| Formula | Symmetry | System | Theory | Density of states within about 0.4 eV of the Fermi level [states/eV per atom] |
|---|---|---|---|---|
| Ni$_{4}$GaGeAl$_{2}$ | P4/mmm | 2:2 superlattice | WC | 0.394 |